Calculated properties

MoOCl3 on NH-precovered Mo(110) (10.7 NH/nm²), 1.12 nm² cell / r²SCAN+rVV10//rev-vdW-DF2 (remark: the same calculation in rev-vdW-DF2 missed its lab check on clean surfaces; the layer rearranges into a higher form than its reference, and a lower one may exist; it may split as it lands; an adsorbed state may be short-lived) / change in E_ads with respect to the pristine surface (positive = less strongly bound) 2.64 eV
wurtzite gallium nitride (space group P63mc, No. 186), (In_Ga–Mn_Ga) defect complex, charge +2, spin 1, about C1 symmetry, nucleus: In with 4 N at 2.08 to 2.18 Å, part of the defect, 3.25 Å from the atom with the most spin / HSE06 (remark: the isotropic part lacks core polarization) / A_iso(¹¹⁵In) 45.7 MHz / anisotropic ¹¹⁵In hyperfine interaction constant b (A∥ = a + 2b) 3.10 MHz
cluster of 5 iron atoms on a bare (10-10)-oriented wurtzite ZnO substrate, lowest form found, unreacted with the surface / rev-vdW-DF2 (remark: the same calculation in r2SCAN+rVV10 missed its lab check; rests on an intact structure that is metastable against reacting with the surface) / E_frag (3 + 2 atoms, fragments adsorbed) 1.97 eV
hydroxylated α-Al2O3(0001) termination with 15.3 μ-OH/nm², C atom (in a molecule with no bond to the surface; bonded to 2 H, N and C) of intact adsorbed (3-aminopropyl)triethoxysilane, coverage 0.73 per nm² / HSE06 ΔSCF on r²SCAN+rVV10 geometries (remark: its lab check passed, but had no case like this) / C 1s BE (vs. E_vac of the adsorbate-free surface, one-point calibration to experiment) 290.72 eV
ZB gallium arsenide, (Ga_As–N_As) defect complex, in its lowest form at each charge / HSE06 / formation enthalpy change ΔH_f of the defect (q = -2, E_F = E_VBM) at -1.5% hydrostatic volumetric strain -162 meV / formation enthalpy change ΔH_f of the defect (q = -2, E_F = E_VBM) at +1.5% hydrostatic volumetric strain 149 meV / E_f(ε) − E_f(0) for charge state q = -2 with E_F at the VBM, biaxial strain ε = -2% in the (001) plane, most favorable orientation -446 meV / E_f(ε) − E_f(0) for charge state q = -2 with E_F at the VBM, biaxial strain ε = +2% in the (001) plane, most favorable orientation -74 meV / formation energy at -1% strain under [110] uniaxial stress relative to the unstrained crystal, charge state -2, energetically most favourable orientation, Fermi level at the valence band maximum -189 meV / formation energy at +1% strain under [110] uniaxial stress relative to the unstrained crystal, charge state -2, energetically most favourable orientation, Fermi level at the valence band maximum -21 meV
hydroxylated monoclinic HfO2(-111), with 2.3 terminal OH and 2.3 bridging OH per nm², Mo atom (in MoO2; bonded to 2 O, and to 3 O of the surface) of the adsorbed product of the step O-H* + O-MoO2Cl* → (O)2MoO2* + HCl (earlier: MoO2Cl2 binds at O-H and loses Cl as HCl), coverage 0.76 per nm² / PBEsol ΔSCF on r²SCAN+rVV10 geometries (remark: not checked against measurements; the product may have lower forms; less sure for a transition metal in a compound) / ΔBE(Mo 3d5/2) vs. Mo bonded to 2 O and 2 Cl in MoO2Cl2(g) -2.61 eV
Ga2O3 in the amorphous state, O atom (neighbours Ga at 1.88 Å (which has 4 O), Ga at 1.90 Å (4 O), Ga at 1.94 Å (4 O); 2.56 Å from the defect) at an O vacancy (charge 0; the missing O was bonded to 3 Ga; nearest metals Ga at 1.4 Å, Ga at 1.8 Å, Ga at 2.2 Å, Ga at 2.8 Å and Ga at 3.0 Å), 1 eV broadening, energy scale calibrated to ZnO's measured peak / r²SCAN with a full core hole (remark: not checked against measurements; a learned potential made the glass) / O K-edge σ_abs at peak 1 of 4 1.39 Mb / O K-edge XAS peak cross-section (peak 2 of 4) 0.76 Mb / maximum cross-section of the 3rd of 4 peaks in the O K-edge absorption spectrum 0.80 Mb / O K-edge absorption cross section at the 4th of 4 peaks 0.51 Mb
α-quartz silica (space group P3221, No. 154), (Ga_Si–Ge_Si) defect complex, charge 0, spin 1/2, about C1 symmetry, nucleus: Ga with 4 O at 1.75 to 2.01 Å, part of the defect, 2.01 Å from the atom with the most spin / r²SCAN on HSE06 geometries (remark: HSE06, which gave the structure, may spread the hole too far; the isotropic part lacks core polarization; in a test radical the isotropic part was over 25% off the all-electron value) / ⁶⁹Ga isotropic hyperfine coupling -52.9 MHz / ⁶⁹Ga anisotropic hyperfine parameter b (A∥ = a + 2b) -1.87 MHz
SiMe4 adsorbed on chlorinated rutile TiO2(110), with 2.6 terminal Cl and 2.6 bridging Cl per nm², coverage 0.87 per nm², intact / RPBE-D3//r²SCAN+rVV10 (remark: not checked against measurements; depends on the slab's thickness; at best metastable, as a reacted form is lower in r2SCAN+rVV10) / E_ad (negative values indicate attraction to the surface) -0.67 eV
amorphous indium-zinc oxide (1:2 In:Zn), Zn atom (neighbours O at 1.92, 1.94, 2.01 and 2.11 Å; nearest metal Zn at 2.67 Å; 2.46 Å from the defect) at an O vacancy (charge +2; the missing O was bonded to 5 Zn; nearest metals Zn at 2.0 Å, Zn at 2.1 Å, Zn at 2.1 Å, Zn at 2.5 Å and Zn at 2.5 Å) / HSE06 on r²SCAN geometries (remark: such values missed their lab check; a learned potential made the glass; includes a lasting rearrangement of the glass) / nuclear quadrupole coupling constant C_Q of ⁶⁷Zn 22.3 MHz / quadrupole asymmetry parameter η 0.86
parallel bilayer of boron phosphide in Ab Bc stacking, sites lettered from the bottom, anions in capitals / rev-vdW-DF2 with spin-orbit coupling (remark: not checked against measurements) / valence band maximum with respect to the top-side vacuum level, at 0.97 of the Γ→K distance -5.209 eV / fraction of the VBM probability density in layer 1 from the bottom 92 % / fraction of the VBM probability density in layer 2 from the bottom 8 % / conduction band minimum at K relative to the top vacuum level -4.429 eV / layer-resolved CBM weight (layer 1, numbered bottom to top) 1 % / layer-resolved CBM weight (layer 2, numbered bottom to top) 99 %
Rh(CO) on the Si-terminated RhSi(011) surface (MnP type, axes b < a < c) with a precoverage of 15.2 Si per nm², 1.58 nm² cell / optB88-vdW//rev-vdW-DF2 (remark: the same calculation in rev-vdW-DF2 missed its lab check on clean surfaces) / reaction energy to form it from solid rhodium and gaseous CH4, H2O and H2 0.26 eV / change in E_ads with respect to the pristine surface (positive = less strongly bound) -0.96 eV
beta-silicon nitride (space group P63/m, No. 176), Se_N, charge -2, spin 1/2, on the N site with 3 Si at a mean 1.74 Å, about C1 symmetry, nucleus: Si with 4 N at 1.71 to 1.74 Å, 3.02 Å from the atom with the most spin / r²SCAN on HSE06 geometries (remark: this charge is never the stable one; the isotropic part lacks core polarization) / A_iso(²⁹Si) -63.3 MHz / axial spin-dipolar term b of the ²⁹Si A-tensor (A∥ = a_iso + 2b) -3.23 MHz
amorphous In2O3, reaction In-O + CH3OH → In-OCH3 + H-O of one molecule with one In-O bond, at one 2.12 Å bond picked for a low product, with the attacked In bonded to 6 O, and the leaving O to 4 In at angles of 94°, 94° and 115° to the bond / PBE0-D3(BJ) on r²SCAN+rVV10 geometries (remark: the same calculation in r2SCAN+rVV10 missed its lab check on reaction energies; a learned potential made the glass; other bonds change too; the search is unsure in glasses with a metal; the molecule splits at another bond first; the attacked bond doesn't fully break) / ΔE_rxn (vs. free molecule + empty glass, negative = favourable) 0.19 eV
amorphous In-Ga-Zn-O (In:Ga:Zn = 5:1:3), O atom (bonded to 3 In and 1 Zn; 2.53 Å from the defect) at an O vacancy (charge 0; the missing O was bonded to 3 In and 1 Zn; nearest metals Zn at 1.7 Å, In at 2.0 Å, In at 2.2 Å, In at 2.8 Å and Zn at 3.0 Å) / HSE06 on r²SCAN geometries (remark: such values missed their lab check; a learned potential made the glass; it may ionize in a larger cell) / nuclear quadrupole coupling constant C_Q of ¹⁷O -2.95 MHz
bare Cu(111) surface, C atom (bonded to 3 H and N; one of 8 alike) of intact adsorbed Ge(NMe2)4, coverage 1.14 per nm² / r²SCAN on r²SCAN+rVV10 geometries / Bader charge on C in the ground state 0.30 e / highest minus lowest initial-state C 1s core-level shift (CLS) among like atoms 0.32 eV
zirconium diboride (space group P6/mmm, No. 191), Zn_i / PBEsol on r²SCAN geometries (remark: not checked against measurements; may not be converged with the cell's size; it pushes an atom of B off its site) / dissolution energy of Zn, referenced to bulk Zn 7.60 eV
the reaction AlI3* → AlI2* + I* on Al-terminated θ-CuAl2(001) precovered with 2.2 dmap per nm², 1.83 nm² cell, dmap: 1-dimethylamino-2-propoxide / harmonic transition-state theory on rev-vdW-DF2 (remark: this method missed its lab check on clean surfaces' barriers; the surface itself rearranges; may be too fast, as any rise to the separated fragments isn't counted) / log10 of the rate constant of the forward reaction in s⁻¹ at 200 °C 11.5 / log10 of the rate constant of the forward reaction in s⁻¹ at 300 °C 11.7 / log10 of the rate constant of the forward reaction in s⁻¹ at 400 °C 11.9
Cl-covered Ge(110), neutral S atom on Ge's site, 1.36 nm² cell / r²SCAN+rVV10 (remark: includes the strain of a crowded layer) / mean S–host bond length with S in the top atomic layer 2.45 Å / mean S–host bond length with S two atomic layers below the topmost layer 2.41 Å / mean distance from sulfur in the sixth atomic layer to its bonded host neighbours 2.54 Å / average S bond length to host neighbours in the surface layer, that site's Cl removed 2.42 Å
nitrided SiO2 on 4H-SiC(11-20), O atom (bonded to 2 Si at 1.64 Å with an angle of 123°; 5.3 Å from the defect's centre; 3.8 Å into the amorphous SiO2 from the interface) at interstitial H (charge +1; at the interface) in a stack / r²SCAN ΔSCF on HSE06 geometries (remark: atoms' shifts narrowly missed their lab check; one small model of the interface) / defect-induced shift in the O 1s binding energy of the same atom 0.36 eV
trimolybdenum silicide (space group Pm-3n, No. 223), bound Br–vacancy pair, with the vacancy on the Si site,, Br next to 12 Mo / r2SCAN / Bader charge on Br -0.76 e / V_Bader(Br) 16.8 Å^3
transition state of the gas-phase protolysis SiH(N(CH3)2)3 + PH3 → CH3N(CH3)Si(N(CH3)2)(PH2)N(CH3)CH3 + H2, singlet path / ωB97X-D3(BJ) / breaking Si–H bond length 1.71 Å / Mayer bond index of the breaking Si···H bond 0.33 / breaking H–P bond length 1.82 Å / Mayer bond index of the breaking H···P bond 0.32 / Si-P distance (forming bond) 2.67 Å / Mayer's bond order for the nascent silicon-phosphorus bond 0.50
amorphous In-Ga-Zn-O (In:Ga:Zn = 2:1:1), random atom, defect-free / LAK ΔSCF on r²SCAN geometries (remark: not checked against measurements; a learned potential made the glass) / mean Ga 2p core-level binding-energy shift over 16 sites (relative to the Ga mean in the defect-free film) -0.07 eV / E_b(Ga 2p, lowest of 16 sites) − E_b(Ga 2p, defect-free film mean) -0.48 eV / Ga 2p binding energy minus its mean over Ga atoms in the defect-free film, highest of 16 sites 0.44 eV / 1-sigma scatter of the gallium 2p core-electron binding energy shift (ΔCEBE) across 16 sites 0.25 eV / mean shift in Ga 2p core-electron binding energy (ΔCEBE) across the 10 sites whose first coordination shell is 4 O, measured from the Ga average in the defect-free film -0.09 eV
amorphous In-Ga-Zn-O (In:Ga:Zn = 2:3:1), Zn atom (bonded to 3 O; 3.44 Å from the defect) at an O vacancy with one H 2.5 Å away (charge -1; as H on metal; the missing O was bonded to 2 Ga and 1 Zn; the metals nearest to the vacant site are Ga at 1.4 Å, Zn at 1.6 Å, Ga at 2.9 Å, Ga at 3.4 Å and Zn at 3.4 Å) / r2SCAN (remark: not checked against measurements; a learned potential made the glass; metals trap two of the electrons, and in HSE06 such forms are almost never as stable as charge +1; without the cell's charged background, about 0.2 eV higher per unit of positive charge; with the core hole its sign may differ) / initial-state Zn 1s binding energy relative to the average for zinc in the defect-free film 0.10 eV / ΔE_B(Zn 1s, initial state) with respect to the same site in the defect-free cell -0.01 eV
amorphous gallium-zinc oxide (1:1 Ga:Zn), O atom (bonded to 2 Ga and 1 Zn; 3.37 Å from the defect) at an O vacancy holding one H (charge +1; as H on metal; the missing O was bonded to 1 Ga and 3 Zn; nearest metals Zn at 1.9 Å, Zn at 1.9 Å, Ga at 2.0 Å, Zn at 2.4 Å and Zn at 3.7 Å) / r2SCAN (remark: such values missed their lab check; a learned potential made the glass) / nuclear quadrupole coupling constant C_Q of ¹⁷O 4.89 MHz / quadrupole asymmetry parameter η 0.53
Co at the Mo/TiN coincidence phase boundary, (110) plane of Mo against the N-terminated (111) plane of TiN, substituting for Mo 2.9 Å from the interface plane, one solute atom per 0.98 nm², matched at 14:13 surface cells, rotated by 0.8°, TiN strained by 0.2% and -2.7% / r2SCAN (remark: not checked against measurements; an idealized interface, with no sites tried inside the TiN) / segregation energy relative to a substitutional site in bulk Mo (negative = favorable segregation) -0.26 eV
amorphous Ta2O5 with one added Co atom, Fermi level at mid-gap / DD-PBE0 on r²SCAN geometries (remark: not checked against measurements; a learned potential made the glass) / equilibrium charge state 2 e
clean silver (111) surface, ordered monolayer of the alcohol C8H18O (R-OH → RO* + ½ H2, R = octyl), 5.56 molecules per nm², 2 per cell / rev-vdW-DF2 (remark: this kind of calculation missed its lab check) / monolayer height, measured from the uncoated surface's highest atom to the molecules' highest atom with H omitted 10.4 Å
decomposition of adsorbed Ir(CH2CHCH2)(CO)3 to adsorbed Ir(CO)3 and adsorbed CH2CHCH2 on Ir(211) with 7.7 preadsorbed O atoms per nm², 1.82 nm² cell / harmonic transition-state theory on r²SCAN+rVV10//rev-vdW-DF2 (remark: the same calculation in rev-vdW-DF2 missed its lab check on clean surfaces' barriers; an adsorbed state may be short-lived; it may split as it lands; the barrier may be too high, as the path starts above the reactants' lowest state; a lower path may have been missed; may be too fast, as any rise to the separated fragments isn't counted) / log10 of the rate constant of the forward reaction in s⁻¹ at 200 °C 3.9 / log10 of the rate constant of the forward reaction in s⁻¹ at 300 °C 5.4 / log10 of the rate constant of the forward reaction in s⁻¹ at 400 °C 6.4
dissociation of HfBr4* into HfBr3* and Br* on the Si-terminated HfSi(210) surface (lattice parameters b < c < a) / harmonic transition-state theory on r²SCAN+rVV10//rev-vdW-DF2 (remark: the same calculation in rev-vdW-DF2 missed its lab check on barriers) / log10 of the rate constant of the forward reaction in s⁻¹ at 200 °C 7.9 / log10 of the rate constant of the forward reaction in s⁻¹ at 300 °C 8.7 / log10 of the rate constant of the forward reaction in s⁻¹ at 400 °C 9.3 / log10 of the backward rate constant in site⁻¹ s⁻¹ at 300 °C and unit coverages 7.5 / log10 of the reactive sticking coefficient at 300 °C 0.0
amorphous indium-gallium oxide (1:2 In:Ga), Ga atom (bonded to 4 O at 1.81 to 1.91 Å), defect-free, quenched sample 5 / HSE06 on r²SCAN geometries (remark: such values missed their lab check; a learned potential made the glass) / C_Q (e²qQ/h) of ⁷¹Ga 24.4 MHz
amorphous InGaZnO4 (cooled at 270 K/ps), O atom (of a hydroxyl; neighbours Zn at 2.05 Å (which has 4 O), In at 2.22 Å (5 O), In at 2.25 Å (6 O); H at 0.966 Å; 0.97 Å from the defect) at interstitial H (charge +1; as a hydroxyl; nearest metals Zn at 2.5 Å, In at 2.8 Å, In at 2.8 Å, Ga at 3.0 Å and In at 3.1 Å), 1 eV broadening, energy scale calibrated to ZnO's measured peak / LAK with a full core hole on r²SCAN geometries (remark: not checked against measurements; a learned potential made the glass) / O K-edge σ_abs at peak 1 of 4 1.27 Mb / O K-edge XAS peak cross-section (peak 2 of 4) 1.15 Mb / maximum cross-section of the 3rd of 4 peaks in the O K-edge absorption spectrum 0.62 Mb / O K-edge absorption cross section at the 4th of 4 peaks 0.46 Mb